Simulation summary

Calculations on the gas-phase dissociative ionization e⁻ + Ge(OEt)3 → Ge(OEt)2 + OEt⁺ (rearranged) + 2 e⁻ with r²SCAN-D4//ωB97X-D3(BJ) (remark: not checked against measurements) yield a minimum energy thermochemically required for the reaction at 0 K of 7.92 eV.